Calculated properties

The (100) surface of AgGa2AsSe2 (space group I-4m2) (8.0 Å film) was studied in DFT (PBEsol), where its work function equals 4.59 eV. A (001)-oriented slab of Y₃Cu₂Zn₄ (thickness ≈ 8 Å, indices referred to the ordered cell) was studied in HSE12s, where its work function equals 3.56 eV. A 2D sheet of MnPSe₄ (space group C2/m) (layer count 1) was studied in DFT-LDA, where its work function equals 5.39 eV. a MoPd₂Au₂(101̄0) slab (space group P3̄m1) (9.7 Å thick film) was studied in r2SCAN meta-GGA, where its work function equals 4.77 eV.